DFT results

1. L12 LuGa3, +1.5% strain applied along the [111] axis: BLYP density of states within about 0.2 eV of the Fermi level 0.376 states/eV per atom, mean Fermi velocity 7.864 10⁵ m/s, energy relative to the unstrained cell 1.353 meV/atom, uniaxial stress, positive in tension 1.161 GPa
2. tetragonal Hg6STe5 in P-4m2, No. 115: GGA-PBEsol calculated band gap 0.00 eV
3. Li2CoCrO4 in Imma: PBE+U formation energy -2.08 eV/atom
4. BaAg4La in F-43m: PET-MAD-S 1.6 (machine-learned potential) bulk modulus 50 GPa